Calculated properties

Hg-1223 (HgBa2Ca2Cu3O8) (+1% biaxial strain in the (001) plane, other dimensions held) was studied in DFT (PBE) (remark: doubtful: the average over energy may be far from the value at the Fermi level itself, and can even change the other way), where its N(E) within ~0.4 eV of EF equals 0.160 states/eV per atom.
LaPdFeGe2 (space group F222, orthorhombic) (-2.4% biaxial strain in the (001) plane) was studied in DFT (r2SCAN), where its N(E) within ~0.4 eV of EF equals 0.552 states/eV per atom and its largest local magnetic moment (spin contribution) equals 2.794 Bohr magnetons.
Within DFT (LDA), Si5C7 (space group Amm2, orthorhombic) is found to have a N(E) within ~0.4 eV of EF of 0.225 states/eV per atom.
Within rVV10, GeGa3SbS7 (space group P3m1, trigonal) is found to have a N(E) within ~0.4 eV of EF of 0.114 states/eV per atom.
TaMo3S8 (space group Imm2) (-2.25% biaxial strain in the (010) plane) was studied in DFT (LDA), where its N(E) within ~0.4 eV of EF equals 0.284 states/eV per atom.
Within DFT (LDA), Y2CoIn8 (space group P4/mmm) is found to have a N(E) within ~0.4 eV of EF of 0.461 states/eV per atom.
Within DFT (PBEsol), Ag5Al3Sb4 (space group Pmm2, orthorhombic) is found to have a N(E) within ~0.4 eV of EF of 0.384 states/eV per atom.
Within PW91, TiZn2 (space group I4/mmm) is found to have a N(E) within ~0.4 eV of EF of 0.665 states/eV per atom.
CrFe2 (space group Fmmm) was studied in DFT (PBEsol), where its N(E) within ~0.4 eV of EF equals 0.985 states/eV per atom and its largest local magnetic moment (spin contribution) equals 1.990 Bohr magnetons.
NbWTa2S3Te3Se2 (space group P3m1, trigonal) (-3% biaxial strain in the (0001) plane) was studied in RPBE, where its N(E) within ~0.4 eV of EF equals 0.683 states/eV per atom.
Within DFT (PBEsol), an ultrathin sheet of MoTe2 (molybdenum(IV) telluride) is found to have a N(E) within ~0.4 eV of EF of 0.297 states/eV per atom.
BaSrPt10 (space group P6/mmm) (+2% biaxial strain in the (0001) plane, other dimensions held) was studied in DFT (PBEsol), where its N(E) within ~0.4 eV of EF equals 0.803 states/eV per atom.